Ag₂Ni₂CoRh (space group P1) was studied in hybrid DFT (HSE06) (remark: doubtful: it includes the strain energy of another functional's geometry), where its mixing enthalpy with respect to Cm RhCo₃Ag₂ and Cm RhNi₃Ag₂ equals -10.31 meV atom⁻¹.